Computed values

Q: What does r2SCAN give for GaAlS3 in Cc?
A: The electronic permittivity is 4.95, the ionic permittivity is 3.60, the refractive index is 2.22, the birefringence is 0.061, the reflectance below the gap is 0.144 and the electronic polarisability is 14.9 Å³ per formula unit.

Task: estimate the r2SCAN result for Y₃Ru in Pnma.
Answer: superconducting temperature at other mu star (0.10) 0.29 K and superconducting temperature at other mu star (0.16) 0.00 K

Task: estimate the r2SCAN result for BaGe₆N₈ in Imm2.
Answer: rms displacement at 298 K (Ba, a) 0.104 Å, rms displacement at 298 K (Ba, b) 0.101 Å, rms displacement at 298 K (Ba, c) 0.107 Å, rms displacement at 298 K (Ge, a) 0.060 Å, rms displacement at 298 K (Ge, b) 0.061 Å and rms displacement at 298 K (Ge, c) 0.056 Å

Task: estimate the HSE06 with spin–orbit coupling result for HfNi₃ in R3̄m.
Answer: undoped Seebeck coefficient (300 K) -9 μV/K, undoped Seebeck coefficient (600 K) -5 μV/K and undoped Seebeck coefficient (900 K) 5 μV/K